Computed values

Rb2BaCu2H6 (C2/m, #12) by DFT-r2SCAN → E_f -0.22 eV/atom
Sr2AuIn8 (P4/mmm, #123) by DFT-r2SCAN → E_f -0.37 eV/atom
TbNiGe (Pnma, #62) by DFT-r2SCAN → E_f -0.84 eV/atom
Ba7AgGa5Se15 (P31c) by r²SCAN+rVV10 → E_f -1.58 eV/atom
RbAg2VO4 (I-42m) by DFT-r2SCAN → E_f -1.63 eV/atom
Sr2RhPt3Bi4 (P-4m2, #115) by r²SCAN+rVV10 → E_f -0.56 eV/atom
KLi3Fe(C2O4)3 (C2/c, #15) by r²SCAN+U → E_f -1.67 eV/atom
Cs2Mo2O7 (C2/m) by r²SCAN+rVV10 → E_f -2.21 eV/atom [observed: Cs2Mo2O7 (phase not stated): formation enthalpy -550.3 kcal/mol (298.15 K, solution calorimetry)]